Compound, Space group, Case, Method, Remark, Result
Si, Fd-3m, "interstitial K at the 90° Shockley partial, Burgers vector 1/6⟨112⟩, line along ⟨110⟩, glide plane (111), core structure: glide set, with the double-period reconstruction, one defect per 15.4 Å of line", r²SCAN, this method missed its lab check, "binding energy to the dislocation (positive if they attract, charge +1) 2.87 eV"
SiC, P6_3mc, "nickel interstitial at the 90-degree Si-core basal-plane Shockley partial, 4H polytype, Burgers vector 1/3⟨1-100⟩, line along ⟨11-20⟩, glide plane (0001), core structure: glide set, with the double-period reconstruction, one defect per 12.3 Å of line", HSE06 on r2SCAN geometries, the same calculation in r2SCAN missed its lab check in Si, "binding energy to the dislocation (positive if they attract, charge 0) 1.45 eV; binding energy to the dislocation (positive if they attract, charge +1) 2.14 eV"
W, Im-3m, "substitutional Nb on the W site at the 1/2⟨111⟩ screw dislocation, slip vector 1/2⟨111⟩, line sense along ⟨111⟩, one defect per 8.2 Å of dislocation length", r2SCAN on PBEsol geometries, "this method missed its lab check; only the best place tried, as it's hardly bound or is repelled", binding energy to the dislocation (positive if they attract) 0.03 eV
GaAs, F-43m, "interstitial Cu at the core of the 30° Shockley partial dislocation with As core atoms, Burgers vector 1/6⟨112⟩, line along ⟨110⟩, glide plane (111), core structure: glide set, with its core atoms paired along the line, one defect per 16.0 Å of line", r²SCAN, "this method missed its lab check in Si; includes the potential of a charged line, which depends on the cell", "binding energy to the dislocation (positive if they attract, Fermi level at mid-gap, charge -1 at the core and +1 in the bulk) 1.32 eV"
Al, Fm-3m, "Zn on Al's site at the 1/2⟨110⟩ edge dislocation, Burgers vector 1/2⟨110⟩, line along ⟨112⟩, glide plane (111), one defect per 9.8 Å of line", PBEsol, the same calculation in r2SCAN missed its lab check, binding energy to the dislocation (positive if they attract) 0.09 eV
GaN, P6_3mc, "Si_Ga at a c-type screw threading dislocation, screw dislocation, b = [0001], line parallel to b, lowest-energy core configuration found, 1 defect per 10.4 Å of dislocation length", HSE06 on r2SCAN geometries, the same calculation in r2SCAN missed its lab check in Si, "binding energy to the dislocation (positive if they attract, charge +1) 0.48 eV"
Ru, P6_3/mmc, "interstitial sulfur at the prism-plane ⟨a⟩-type edge dislocation, b = 1/3⟨11-20⟩, line direction [0001], slip plane (1-100), one defect per 8.5 Å of dislocation line", r2SCAN on PBEsol geometries, this method missed its lab check in other metals, binding energy to the dislocation (positive if they attract) 4.98 eV
Ge, Fd-3m, "B substituting for Ge at the 90° Shockley partial, Burgers vector 1/6⟨112⟩, line along ⟨110⟩, glide plane (111), core structure: glide set, with the double-period reconstruction, one defect per 16.1 Å of line", r²SCAN, this method missed its lab check in Si, "binding energy to the dislocation (positive if they attract, charge -1) 0.36 eV"
Mo, Im-3m, "In on Mo's site at the ⟨100⟩ edge dislocation, Burgers vector ⟨100⟩, line along ⟨011⟩, glide plane (011), one defect per 8.9 Å of line", PBEsol, the same calculation in r2SCAN missed its lab check in other metals, binding energy to the dislocation (positive if they attract) 1.46 eV
Rh, Fm-3m, "Sc solute substituting for Rh at the 60° dislocation with Burgers vector 1/2⟨110⟩, 1/2⟨110⟩(111) slip system, dislocation line along ⟨110⟩, one defect every 8.0 Å along the dislocation", PBEsol, the same calculation in r2SCAN missed its lab check in other metals, binding energy to the dislocation (positive if they attract) 0.67 eV
Ir, Fm-3m, "interstitial H at the 1/2⟨110⟩ 60° dislocation, Burgers vector 1/2⟨110⟩, line along ⟨110⟩, glide plane (111), one defect per 8.1 Å of line", r2SCAN on PBEsol geometries, this method missed its lab check in other metals, binding energy to the dislocation (positive if they attract) 0.63 eV